Calculated properties

ordered PbS₀.₂₅Te₀.₇₅ in Pm, monoclinic; MACE-MPA-0 (machine-learned potential); volume per atom 34 Å3/atom
NbTi₂Si₂Ge in P2/m, monoclinic, +4.5% (001) biaxial strain; GGA-PBEsol; volume per atom 16 Å3/atom
LaCu₂Si₂ in I4/mmm, tetragonal, [110] axis strained by +4.5%, remaining dimensions unchanged; DFT-LDA; electronic density of states near the Fermi level (within about 0.2 eV) 0.303 states/eV per atom; strain energy Es 18.86 meV atom⁻¹; longitudinal stress in uniaxial tension (+) or compression (−) 7.679 GPa
rock-salt sodium bromide; GGA-PBEsol; static dielectric constant 7 [experiment: static permittivity = 5.99 (at 2 MHz)]
Ba3SnTi2O9 in P4/mmm; GGA-PBE; electron effective mass m* 0.67 m_e
ordered Mg₀.₂Zn₀.₈O in Cm, monoclinic, +2% (100) biaxial strain; AM05; electron effective mass m* 0.19 m_e
Al2Cu in P-3m1, +2% biaxial strain in the (0001) plane; r²SCAN (remark: doubtful); Fermi-surface average of vF 10.43 10⁵ m/s; strain energy Es 7.234 meV atom⁻¹
MnSe in P63/mmc, at 16 GPa; GGA-PBEsol (remark: not the ground state); lattice parameter a 3.252 Å; ρ 8.319 g/cc; average nearest-neighbor distance 2.378 Å; minimum first-shell coordination distance d_min of Se 2.378 Å; maximum distance from Se to its first-shell neighbors 2.378 Å; volume change -23.88 % [experiment: MnSe (NiAs type, P63/mmc) at ambient pressure: a = 3.87, c = 6.3 Å (powder, 4.2 K, neutron diffraction); MnSe (cubic, Fm-3m) at ambient pressure: density = 5.35 g/cm³]